Simulation summary

When Ga substituting for Fe in FeCoNi [I4mm] (1 in 9) is calculated with GGA-PBE, the energy of substitution is -0.57 eV. We ran GGA-PBE on the (010) surface of β-TaNO [P21/c] (7.6 Å film) and found that its E_vac − E_VBM is 3.29 eV.